DFT results

aqueous [MoO(OH)(H2O)4]²⁺, distorted octahedral, doublet by ωB97M-V/SMD//B3LYP-D4 with no outer waters -> Mo IAO atomic charge 1.86 e, IAO fragment charge of the hydroxido ligand -0.35 e, mean net charge per inner-sphere water molecule in the intrinsic atomic orbital basis 0.23 e, partial charge of the oxo oxygen in the intrinsic atomic orbital basis -0.43 e, intrinsic atomic orbital (IAO) charge of the most positive hydrogen 0.464 e, spin population ρs(Mo) 1.01